Simulation summary

tetragonal In2Al3Sb5 in I-4m2, no. 119; LDA; E_f -0.1 eV/atom
BaAg2GaS4 in I-42m; WC (remark: doubtful: it includes the strain energy of another functional's geometry); E_f -0.8 eV/atom